formula, system, theory, remark, result
Al/Ir-terminated IrAl(110) with one Ir atom 0.3 Å below the surface replaced by Sc, -, rev-vdW-DF2, this method missed its lab check on pure metals, "substitution energy E_sub (Sc on the Ir site, elemental solid reference states) -0.41 eV; segregation energy ΔE_seg referenced to a like site 4.4 Å beneath the surface (negative values favour this site) -1.67 eV"
single Br-for-Si substitution 0.5 Å deep in the Si/Ti-terminated C54-TiSi2(131) slab, "axes a < b < c, Br relaxes off the site", RPBE on rescaled rev-vdW-DF2 geometries, "the same calculation in rev-vdW-DF2 missed its lab check on pure metals; metastable, as the impurity lies lower away from the site", "energy to replace one silicon atom with bromine, referred to gaseous HBr less half a molecule of H2 and to solid silicon 0.43 eV; segregation energy ΔE_seg referenced to a like site 4.6 Å beneath the surface (negative values favour this site) -1.97 eV"
Ir substituting for one Si atom at a depth of 4.5 Å in Mo/Si-terminated tetragonal MoSi2(110), -, BEEF-vdW on rescaled rev-vdW-DF2 geometries, the same calculation in rev-vdW-DF2 missed its lab check on pure metals, "substitution energy E_sub (Ir on the Si site, elemental solid reference states) 2.84 eV"
Ti_Zr defect 4.6 Å beneath the Si-terminated (021) surface of ZrSi2, axes c < a < b, r2SCAN+rVV10 on rescaled rev-vdW-DF2 geometries, the same calculation in rev-vdW-DF2 missed its lab check on pure metals, "substitution energy E_sub (Ti on the Zr site, elemental solid reference states) 0.59 eV"
Ru(10-11) slab with a single Ag-for-Ru substitution at 0.3 Å depth, -, RPBE on rescaled rev-vdW-DF2 geometries, the same calculation in rev-vdW-DF2 missed its lab check on pure metals, "substitution energy E_sub (Ag on the Ru site, elemental solid reference states) 0.31 eV; segregation energy ΔE_seg referenced to a like site 4.4 Å beneath the surface (negative values favour this site) -1.52 eV"
K on W's site in amorphous WSi2, mean over sites, RPBE on r2SCAN geometries, not checked against measurements; a learned potential made the glass, site-substitution energy against elemental bulk K and W 4.07 eV
single H_Mo defect on a site 0.7 Å under the stepped (321) surface of Mo, "H sits at the side of the vacancy, whose formation is included", RPBE on rescaled rev-vdW-DF2 geometries, "the same calculation in rev-vdW-DF2 missed its lab check on pure metals; metastable, as the impurity lies lower away from the site", "E_f(H_Mo) with μ_H = ½ E(H2, g) and μ_Mo from bulk Mo 0.86 eV; segregation energy ΔE_seg referenced to a like site 4.0 Å beneath the surface (negative values favour this site) -1.67 eV"
one palladium atom incorporated on the aluminum sublattice of CoAl at 4.1 Å below the Al/Co-terminated (110) face, -, BEEF-vdW on rescaled rev-vdW-DF2 geometries, the same calculation in rev-vdW-DF2 missed its lab check on pure metals, "substitution energy E_sub (Pd on the Al site, elemental solid reference states) 2.19 eV"
V atom occupying an Ta site in amorphous TaC, mean over sites, RPBE on r2SCAN geometries, not checked against measurements; a learned potential made the glass, site-substitution energy against elemental bulk V and Ta 0.40 eV
Hf substituting for one Ni atom 3.4 Å beneath the (100) surface of ferromagnetic Ni, -, r2SCAN+rVV10 on rescaled rev-vdW-DF2 geometries, the same calculation in rev-vdW-DF2 missed its lab check on pure metals, incorporation energy of Hf in place of Ni with respect to crystalline Hf and ferromagnetic crystalline Ni -0.83 eV; segregation energy ΔE_seg referenced to a like site 5.2 Å beneath the surface (negative values favour this site) 0.05 eV
single Rh-for-Ta substitution in the uppermost atomic plane of Ta(110), -, r2SCAN+rVV10 on rescaled rev-vdW-DF2 geometries, the same calculation in rev-vdW-DF2 missed its lab check on pure metals, "substitution energy E_sub (Rh on the Ta site, elemental solid reference states) -1.46 eV; segregation energy ΔE_seg referenced to a like site 4.6 Å beneath the surface (negative values favour this site) -0.03 eV"
Cu(110) slab with a single Nb-for-Cu substitution at 1.2 Å depth, -, RPBE on rescaled rev-vdW-DF2 geometries, the same calculation in rev-vdW-DF2 missed its lab check on pure metals, "substitution energy E_sub (Nb on the Cu site, elemental solid reference states) 1.11 eV; segregation energy ΔE_seg referenced to a like site 3.7 Å beneath the surface (negative values favour this site) -0.04 eV"
Li atom occupying an Ru site in amorphous Ru50Zr50, mean over sites, r²SCAN, not checked against measurements; a learned potential made the glass, site-substitution energy against elemental bulk Li and Ru 0.96 eV
C in place of one Al atom in the top plane of the Al-terminated NiAl(100) surface, C relaxes off the site, r2SCAN+rVV10 on rescaled rev-vdW-DF2 geometries, the same calculation in rev-vdW-DF2 missed its lab check on pure metals; the clean slab may be magnetic, "substitutional incorporation energy (C supplied by gaseous CH4 minus 2 H2, displaced Al going to crystalline Al) 2.96 eV"
one palladium atom incorporated in MnP-type RhSi at the rhodium lattice site 0.8 Å below the (011) surface terminated by silicon, axes b < a < c, r2SCAN+rVV10 on rescaled rev-vdW-DF2 geometries, the same calculation in rev-vdW-DF2 missed its lab check on pure metals, "substitution energy E_sub (Pd on the Rh site, elemental solid reference states) 0.22 eV; segregation energy ΔE_seg referenced to a like site 3.3 Å beneath the surface (negative values favour this site) -0.23 eV"
In on Ti's site in amorphous TiB2, mean over sites, r²SCAN, not checked against measurements; a learned potential made the glass, site-substitution energy against elemental bulk In and Ti 3.91 eV